## cubic LaCu$_{7}$O$_{12}$ in Im-3, neutral O monovacancy, 40-atom cell, μ$_{i}$ = μ$_{i}$(pure element)
r²SCAN results
formation energy: 1.19 eV

## LiNi2Cu9 in P-3m1
SevenNet-l3i5 (machine-learned potential) results
volume: 11.6 Å³/atom

## MoMn2Al in P4/mmm, (110) surface, 4.2 Å film
r²SCAN results
remark: doubtful
density of states within about 0.2 eV of the Fermi level: 0.638 states/eV per atom
spin polarisation near the Fermi level: -30.71 %
largest spin moment on one atom: 3.627 μB

## stannite-type Cu$_{2}$ZnSnSe$_{4}$, Cu-site Te, 1 of 8 replaced
r²SCAN results
substitution energy: 2.40 eV